Simulation summary

Calculations on oxygen interstitial (O_i) in amorphous Ga-Zn oxide with Ga:Zn = 1:1 (q = -1, O bound to Ga (1.87 Å), Ga (1.94 Å) and Ga (2.15 Å)) with r2SCAN meta-GGA (remark: a learned potential made the glass) yield a Bader charge of that O of -1.14 e.
Calculations on interstitial O in amorphous In-Ga-Zn-O with an In:Ga:Zn atomic ratio of 4:1:1 (charge state -1, O–Zn bond length 1.87 Å, O–In bond lengths 2.15 and 2.19 Å) with r2SCAN meta-GGA (remark: a learned potential made the glass) yield a Bader charge of that O of -1.09 e.